HSE06 run on CsRb2Ga3F12 in R-3m finished: calculated band gap = 7.60 eV
HSE06 run on Li4TeS in P4/mmm finished: calculated band gap = 3.08 eV
HSE06 run on In2ZrCl5F in I4mm finished: calculated band gap = 3.38 eV
HSE06 run on C22H24CdCl2N8O2S2 in P-1 finished: calculated band gap = 4.18 eV